solid Ir(C12H15Si)(cod) (C12H15Si has SMILES C[Si](C)(C)[c-]1ccc2ccccc21) (molecular crystal, space group Pbca, 8 formula units per primitive cell, hypothetical packing copied from the Co analogue) was studied in rev-vdW-DF2, where its mean Ir–C bond distance equals 2.221 Å, its shortest intermolecular hydrogen–hydrogen contact distance equals 2.14 Å, its shortest non-bonded C...H distance between molecules equals 2.75 Å and its shortest intermolecular carbon–carbon contact distance equals 3.39 Å.